r2SCAN run on AlRu in Pm-3m, Y dopant on a Ru site, element-rich limits at μi = μi(pure element) or where a vacancy formation energy reaches zero, other compounds neglected (remark: not checked against measurements) finished: heat of solution of bulk yttrium at the Ru-rich limit = 1.52 eV, heat of solution of bulk yttrium at the Al-rich limit = 0.10 eV
RPBE on r2SCAN geometries run on RuSi in Pm-3m, Ge dopant on a Si site (remark: not checked against measurements) finished: dissolution energy of Ge with elemental bulk Ge and Si as reference states = 0.90 eV